First-principles data

beta-zirconium nitride iodide, temperature: 300
functional: Boltzmann equation in PET-MAD, on a structure that the potential relaxed and DFT didn't
mean lattice thermal conductivity at 300 K by the Boltzmann equation in a learned potential: 12.31 W/(m K)
mean lattice thermal conductivity with one isotope of each element at 300 K by the Boltzmann equation in a learned potential: 12.38 W/(m K)
mean width of the phonons, as a share of their frequency, at 300 K by the Boltzmann equation in a learned potential: 1.4 %
share of the lattice thermal conductivity that is tunnelling between modes at 300 K by the Boltzmann equation in a learned potential: 1 %
share of the heat-carrying phonons' scattering that is by four-phonon collisions at 300 K by the Boltzmann equation in a learned potential: 6 %
free path beyond which half of the heat is carried at 300 K by the Boltzmann equation in a learned potential: 86.7 nm

trigonal CaGaTeBr3 (P3m1, No. 156)
functional: HSE06 hybrid DFT
theoretical least direct gap: 2.69 eV

InZrS3Cl (P21/m)
functional: r2SCAN+rVV10
formation energy: -1.40 eV/atom

L21 Cu2ZnAl (Fm-3m, No. 225)
functional: r2SCAN meta-GGA
density: 7.21 g/cm³
energy above competing phases: 12 meV/atom
cohesive energy: 3.39 eV/atom
states at Fermi level: 0.17 per eV per atom